Simulation summary

Zn3BeS4 [R3m] by r²SCAN => average electron effective mass 0.24 mₑ
Li2O [Fm-3m], temperature: 300 by Boltzmann equation in PET-MAD, on a structure that the potential relaxed and DFT didn't => off-diagonal share of the lattice thermal conductivity at 300 K in an MLIP-based BTE calculation 2.58 %, four-phonon scattering fraction for heat-carrying phonons at 300 K (BTE, MLIP) 8.7 %, phonon mean free path at 50% cumulative lattice thermal conductivity at 300 K (BTE, machine-learning potential) 13.1 nm, 300 K lattice thermal conductivity (LTC) along a from the Peierls–Boltzmann equation using a machine-learned potential 26.72 W m⁻¹ K⁻¹, phononic thermal conductivity κ$_{ph}$ parallel to the crystallographic b axis at 300 K from the BTE with a machine learning potential (MLP) 26.72 W m⁻¹ K⁻¹, MLIP-based BTE lattice thermal conductivity along c at 300 K 26.72 W m⁻¹ K⁻¹
Bi4Sb3S [Pm] by r2SCAN+rVV10 => average volume per atom 31.2 Å³/atom
Sc4AsSe2 [Cmcm] by r²SCAN => mass per unit volume 4.67 g/cm3, E$_{compound}$ − E$_{competing}$ phases 86 meV per atom, E$_{coh}$ per atom 4.88 eV atom⁻¹, electronic density of states at the Fermi level N(E$_{F}$) 0.67 per eV per atom
WRh$_{3}$ [P6$_{3}$/mmc] by r²SCAN => formation energy from the elements -0.28 eV atom⁻¹
Gd$_{2}$SnI$_{2}$ [R$\bar{3}$m], temperature: 300, mass of: Sn, mass: 12.0 by Boltzmann equation in r2SCAN+rVV10, with Sn's mass set to 12 (remark: without scattering by spins) => r2SCAN lattice thermal conductivity κ$_{lat}$ in the b direction at 300 K from the Boltzmann transport equation with one element's mass altered 5.13 W m⁻¹ K⁻¹, κ$_{L}$ along c at 300 K (r2SCAN BTE, mass of one atomic species changed) 0.89 W m⁻¹ K⁻¹
AuGaO$_{2}$ [P6$_{3}$/mmc] by r²SCAN => magnetic moment per atom 0.00 μ_B/atom
Sc8C2N3 [C2/m], (221) surface by r²SCAN => work function 2.83 eV
Ti$_{2}$GaGe$_{3}$ [Amm2], (001) slab by r²SCAN => γ$_{surf}$ 1.22 J/m²
Nd3GaO6 [Cmc21], temperature: 300, mass of: O, mass: 64.0 by Boltzmann equation in r2SCAN, with O's mass set to 64 => average lattice thermal conductivity at 300 K (BTE, r2SCAN) with the atomic mass of one element changed 2.98 W m⁻¹ K⁻¹, lattice thermal conductivity along the most conductive direction at 300 K (BTE, r2SCAN, atomic mass of one element changed) 3.55 W m⁻¹ K⁻¹, κ$_{lat}$ along the lowest-conductivity axis (T = 300 K, BTE, r²SCAN, mass of one atomic species changed) 2.48 W m⁻¹ K⁻¹, ratio of maximum to minimum directional lattice thermal conductivity at 300 K from the Boltzmann transport equation with r2SCAN and an altered atomic mass for one element 1.43, isotopically pure average lattice thermal conductivity at 300 K (r2SCAN, BTE, one element's mass changed) 3.00 W m⁻¹ K⁻¹, mean fractional linewidth ⟨Γ/ω⟩ at T = 300 K from the phonon BTE (r2SCAN, one element assigned a different mass) 1.50 %
inverse Heusler Mn$_{2}$RuSi by r²SCAN => average volume per atom 12.2 Å³/atom
SrIn$_{4}$ [C2/m] by r²SCAN => magnetic moment per atom 0.00 μ_B/atom
ordered HfSe$_{1.5}$S$_{1.5}$ [Pm] by r2SCAN+D4 => largest principal value of the lattice thermal conductivity tensor at 300 K from r²SCAN with van der Waals interactions 16.5 W m⁻¹ K⁻¹
ZrMn$_{2}$ [P6$_{3}$/mmc] by r²SCAN => largest local moment 3.42 μ_B, volume magnetization μ$_{0M}$ 0.00 T, absolute spin polarisation at the Fermi level 0.00 %, energy of the lowest non-ferromagnetic order relative to the ferromagnetic state -149 meV per magnetic atom
HoCoGe$_{3}$ [Cmmm], (111) slab, spin-paired calculation by r²SCAN => γ$_{surf}$ 1.30 J/m²
NbAu$_{3}$ [I4/mmm] by G₀W₀@r2SCAN => hot-electron lifetime at 2 eV (G0W0) 2.62 fs, inelastic mean free path (IMFP) of 2 eV electrons from G₀W₀ 1.9 nm, inelastic mean free path (IMFP) of 5 eV electrons from G₀W₀ 1.2 nm, hot-hole lifetime at 2 eV (G0W0) 6.4 fs, inelastic mean free path (IMFP) of 2 eV holes from G₀W₀ 4.2 nm
Sc$_{2}$RhGa [P4/mmm], (102) slab by r²SCAN => γ$_{surf}$ 1.36 J/m²
calcium tungsten oxide (CaWO$_{4}$) [I4$_{1}$/a], temperature: 300, mass of: Ca, mass: 87.6 by Boltzmann equation in r2SCAN, with Ca's mass set to 87.6 => average lattice thermal conductivity at 300 K (BTE, r2SCAN) with the atomic mass of one element changed 2.81 W m⁻¹ K⁻¹, lattice thermal conductivity along the most conductive direction at 300 K (BTE, r2SCAN, atomic mass of one element changed) 2.86 W m⁻¹ K⁻¹, κ$_{lat}$ along the lowest-conductivity axis (T = 300 K, BTE, r²SCAN, mass of one atomic species changed) 2.72 W m⁻¹ K⁻¹, ratio of maximum to minimum directional lattice thermal conductivity at 300 K from the Boltzmann transport equation with r2SCAN and an altered atomic mass for one element 1.05, isotopically pure average lattice thermal conductivity at 300 K (r2SCAN, BTE, one element's mass changed) 2.82 W m⁻¹ K⁻¹, mean fractional linewidth ⟨Γ/ω⟩ at T = 300 K from the phonon BTE (r2SCAN, one element assigned a different mass) 2.67 %
InIrO$_{4}$ [P2$_{1}$/c] by r2SCANh => calculated bandgap 0.57 eV
CaFe2O4-type BaLa$_{2}$O$_{4}$ by r2SCAN+rVV10 => shear modulus G 42 GPa, elastic modulus (E) 108 GPa
MoRe3 [Fm-3m] by r²SCAN => mass per unit volume 18.11 g/cm3, E$_{compound}$ − E$_{competing}$ phases 185 meV per atom, E$_{coh}$ per atom 6.91 eV atom⁻¹, electronic density of states at the Fermi level N(E$_{F}$) 0.90 per eV per atom
Cr$_{5}$Si [Cmmm] by PBEsol => magnetic moment per atom 0.00 μ_B/atom
Hf$_{2}$In$_{5}$ [P4/mbm] by the Boltzmann equation for a metal (on r2SCAN's electron-phonon coupling, with PBEsol's spin-orbit correction) => r2SCAN electron mean free path at 300 K, including any spin-orbit correction 7.1 nm, phonon contribution to the electrical resistivity at 300 K at the r2SCAN level, with any spin-orbit coupling (SOC) correction included 32.91 μΩ-cm, line resistivity at 8 nm linewidth and 300 K (square cross-section, r2SCAN with any spin-orbit coupling correction) 22.3 μΩ-cm, r2SCAN Drude scattering time τ of electrons at 300 K, including any SOC correction 13.7 fs, resistivity anisotropy ρ$_{max}$/ρ$_{min}$ 4.88, ρ$_{el}$-ph (T = 300 K, lowest-resistivity direction) 15.47 μΩ-cm
Ti5Ge3 [P63/mcm] by PBEsol with the coupling to phonons => Sommerfeld coefficient 12.06 mJ/(mol K²)
EuSnI$_{4}$ [P2/c] by r²SCAN => mass per unit volume 4.82 g/cm3, E$_{compound}$ − E$_{competing}$ phases 34 meV per atom, E$_{coh}$ per atom 2.91 eV atom⁻¹
ScNiP [Pnma] by r²SCAN => average volume per atom 13.8 Å³/atom
Cd$_{4}$Al$_{6}$O$_{12}$Te [I$\bar{4}$3m] by Boltzmann equation in r2SCAN => mean phonon Γ/ω at 300 K (r2SCAN BTE) 1.29 %
Sc$_{8}$TiN$_{6}$ [R$\bar{3}$] by r²SCAN => magnetic moment per atom 0.00 μ_B/atom
Li$_{2}$PtO$_{2}$ [Immm] by DD-r2SCANH with spin-orbit coupling => difference between the lowest direct and fundamental band gaps (E$_{dir}$ − E$_{g}$) in DD-r2SCANH 0.04 eV
CoIn [P6/mmm] by r²SCAN => shear modulus G 47 GPa, elastic modulus (E) 122 GPa
Li$_{2}$Mg$_{2}$Si$_{5}$O$_{13}$ [P$\bar{1}$] by r²SCAN => mass per unit volume 2.75 g/cm3, E$_{compound}$ − E$_{competing}$ phases 23 meV per atom, E$_{coh}$ per atom 5.98 eV atom⁻¹
SrNi$_{2}$Ge [P6$_{3}$/mmc] by r2SCAN+rVV10 => mass per unit volume 6.14 g/cm3, E$_{compound}$ − E$_{competing}$ phases 5 meV per atom, E$_{coh}$ per atom 4.36 eV atom⁻¹, electronic density of states at the Fermi level N(E$_{F}$) 0.55 per eV per atom